First-principles data

| Compound | Symmetry | experimental value | Theory | Remark | ΔEf [eV per atom] |
|---|---|---|---|---|---|
| Hg4S3Se | Pmn2_1 | - | AM05 | doubtful: it includes the strain energy of another functional's geometry | -0.16 |
| Cu2HfS3 | P2_1/m | - | r²SCAN+D3(BJ)-ATM | - | -1.08 |
| CaHfSiO5 | C2/c | - | r²SCAN | - | -3.47 |
| Zn6S5Te | C2 | - | r²SCAN | - | -0.89 |
| Li2CuTaTe4 | P-42m | - | LDA | - | -0.46 |
| TlHgInBr5Cl | P1 | - | GGA-PBEsol | - | -0.85 |
| In3TiSn2O6 | C2/m | - | HSE | - | -1.36 |
| hexagonal vanadium disilicide | - | formation enthalpy -125.6 kJ/mol (hexagonal) | rev-vdW-DF2 | doubtful: it includes the strain energy of another functional's geometry | -0.46 |